compound  space group  system  method  volume [Å3/atom]
RhRuZr₆  I4/mmm, tetragonal  (001) biaxial strain, ε = -2.4%  HSE06 hybrid DFT  19.6
Au8In2Bi  P-1  -0.8% biaxial strain in the (100) plane  r2SCAN meta-GGA  20.3